Compound & Theory & Remark & Result \\
\hline
(31-43) TB in h.c.p. Os & r²SCAN & not checked against measurements & Griffith work of fracture to the crystal's plain, relaxed surfaces 5.50 J m-2; work of separation of the perfect crystal along the grain boundary planes 8.14 J m-2 \\
gas-phase reaction Al(N(CH3)2)3 → AlH(N(CH3)2)2 + CH3NCH2 & transition-state theory on CCSD(T)//PBE0-D3(BJ) with Lindemann falloff & the same calculation in ωB97M-V missed its lab check on main-group rates & base-10 logarithm of the reaction rate constant in s⁻¹ at 300 °C in N2 at 100 Pa -3.2 \\